Calculated properties

[HSE06 on r2SCAN geometries] a-InGaZnO4 (cooling rate 270 K/ps), O atom (bonded to 2 In and 1 Zn; 2.85 Å from the defect) at interstitial H (charge -1; as a hydroxyl; nearest metals Zn at 2.6 Å, Zn at 2.7 Å, Zn at 2.8 Å, In at 2.9 Å and In at 3.3 Å) (remark: such values missed their lab check; a learned potential made the glass; metals trap two of the electrons, and in HSE06 such forms are almost never as stable as charge +1; includes a lasting rearrangement of the glass): quadrupole coupling C_Q of ¹⁷O = 4.50 MHz